{"compound": "Al2GaInO6", "space_group": "R3m", "system": "substitutional magnesium on the gallium site (Mg(Ga)), sublattice concentration 1/4", "method": "r²SCAN", "remark": "doubtful", "energy of substitution [eV]": 0.4}
{"compound": "MgAgInTe3", "space_group": "P1", "method": "AK13", "computed bandgap [eV]": 1.2}
{"compound": "Pd2AuGa2", "space_group": "P4/mbm", "system": "(100) surface, 10.7 Å film", "method": "DFT-LDA", "remark": "doubtful: it includes the strain energy of another functional's geometry", "surface energy [J m-2]": 1.6}
{"compound": "Pd3Cu4", "space_group": "R-3", "system": "Ag substituting for Cu (next to 8 Cu), 1 in 16", "method": "r²SCAN", "remark": "doubtful", "density of states within about 0.4 eV of the Fermi energy [states/eV per atom]": 0.454}
{"compound": "InN2Sc3", "space_group": "P6_3/mmc", "system": "substitutional phosphorus on the nitrogen site (P(N)), 6.25% P substitution", "method": "OFR2", "density of states within about 0.4 eV of the Fermi energy [states/eV per atom]": 0.320}
{"compound": "AgPd5Se", "space_group": "P4/mmm", "system": "substitutional manganese on the palladium site (Mn(Pd)) (12-fold site), sublattice concentration 1/20", "method": "r²SCAN", "lattice parameter a [Å]": 4.006, "c-axis lattice parameter [Å]": 7.089, "average of the 12 shortest interatomic distances from the doping site [Å]": 2.811, "ΔV_atom/V_atom [%]": 0.341}
{"compound": "Au6Cu7Mg", "space_group": "Amm2", "method": "r²SCAN", "remark": "doubtful: the cell and its end members may not have kept one structure", "E_mix (ref. Au3Mg4 and Au3Cu4, both I4/mmm) [meV atom⁻¹]": 4.700}
{"compound": "zinc-blende MgSe", "system": "substitutional chromium on the magnesium site (Cr(Mg)), sublattice concentration 1/27", "method": "GGA-PBEsol", "total magnetization of the cell [μ_B]": 4, "maximum local spin moment [μ_B]": 3.470}
{"compound": "Co5Ga4Mn", "space_group": "P4/mmm", "method": "BEEF-vdW", "density of states within about 0.2 eV of the Fermi energy [states/eV per atom]": 0.541, "DOS spin polarization near EF [%]": 42.41, "maximum local spin moment [μ_B]": 2.902}
{"compound": "S3TeW2", "space_group": "C2/m", "system": "two-dimensional structure, number of layers: 1", "method": "DFT-LDA", "computed minimum vertical band gap [eV]": 1.582}
{"compound": "rock-salt PbTe", "space_group": "Fm-3m", "system": "Ru substituting for Pb, 1 in 16", "method": "GGA-PBEsol", "remark": "doubtful: two programs disagree under PBEsol", "energy of substitution [eV]": 2.7}
{"compound": "CoNiZnGe", "space_group": "F-43m", "system": "(110) surface, 8.1 Å film", "method": "r²SCAN", "vacuum work function [eV]": 4.8}
{"compound": "Ru3PtGeSi3", "system": "(110) film, about 11 Å thick", "method": "r²SCAN", "density of states within about 0.2 eV of the Fermi energy [states/eV per atom]": 0.304}
{"compound": "AgAu2Pd3Sn6", "space_group": "C2/m", "method": "r²SCAN", "lattice parameter a [Å]": 13.38, "unit cell dimension b [Å]": 4.210, "c-axis lattice parameter [Å]": 9.141, "calculated density [g cm⁻³]": 9.934, "average distance from each atom to its closest neighbor [Å]": 2.757, "conventional unit cell angle β [°]": 95.33}
{"compound": "Mn2NiReSi4Y2", "space_group": "I-4", "method": "GGA-PBEsol", "remark": "doubtful", "mean atomic volume [Å³ per atom]": 15}
{"compound": "CdNa2Se4Si(1 0 0) surface", "space_group": "I-42m", "system": "film 11.2 angstroms in thickness", "method": "r2SCAN+rVV10", "electron affinity (EA) [eV]": 3.5}